Simulation summary

periclase (magnesium oxide)
functional: r2SCAN+U+rVV10
heat of formation: -3.05 eV per atom
lab value: formation enthalpy -601.49 kJ/mol (periclase, 298 K, calorimetry)

ordered ScTe$_{0.5}$S$_{0.5}$ (R3m)
functional: r2SCAN meta-GGA
heat of formation: -1.72 eV per atom

Fe2SiO4 (Pnma)
functional: r2SCANh
heat of formation: -2.18 eV per atom
lab value: formation enthalpy -1479.4 kJ/mol (fayalite, 298 K, assessed for consistency with phase equilibria)

Y$_5$Si$_3$C (P6$_3$/mcm)
functional: r2SCAN meta-GGA
heat of formation: -0.72 eV per atom

BaPb$_6$Sn$_2$ (Immm)
functional: r2SCAN meta-GGA
heat of formation: -0.12 eV per atom

Ba$_6$AgO$_2$ (C2/m)
functional: HSE06 hybrid DFT
heat of formation: -1.10 eV per atom

SrCu$_2$Si$_2$ (I4/mmm)
functional: DFT (PBEsol)
heat of formation: -0.40 eV per atom

NiP2O6 (C2/c)
functional: r2SCAN+U
heat of formation: -2.22 eV per atom

Zr$_6$CO$_2$ (P$\bar{3}$1m)
functional: r2SCAN meta-GGA
heat of formation: -1.52 eV per atom

hydrazine bisborane (Pc)
functional: r2SCAN meta-GGA
heat of formation: -0.34 eV per atom

CaCu(SeO3)2 (C2/c)
functional: r2SCAN+U
heat of formation: -1.50 eV per atom

hexagonal WC (P-6m2)
functional: r2SCAN meta-GGA
heat of formation: -0.15 eV per atom
lab value: formation enthalpy -41 kJ/mol (simple hexagonal metal sublattice, 298 K)